DFT results

Compound; Symmetry; Theory; Theoretical electronic band gap [eV]; measured
Ta4ReSe10; Cm; r2SCAN-L; 0.00; -
Mg2GeSe4; Fd-3m; PBEsol; 0.00; Mg2GeSe4 (orthorhombic, Pnma): band gap = 2.02 eV (single crystal)